crystal; system; theory; remark; segregation energy from the film's middle (negative if favorable) [eV per Al]
free-standing TiO2(110) thin film (rutile, P42/mnm, 6 cation layers); 2×1 cell, bare, 2 Al and 1 V_O per 38 Å² cell with Al substituted for Ti, dopants in the outermost cation layer; LDA on r2SCAN+rVV10 geometries; the same calculation in r2SCAN+rVV10 missed its lab check; -0.003
free-standing (100) slab of polar orthorhombic (Pca21) HfO2 with 6 cation layers; polarization along c, 1×2 supercell of 51 Å², unpassivated, 1 Al on Hf sites and 1 F on O sites, dopants in the first subsurface cation layer; r2SCAN+rVV10; "this method missed its lab check; includes a lasting rearrangement of the host; the doped film is only metastable with the dopants in the middle; includes a rearrangement of a face with the dopants in the middle"; -0.523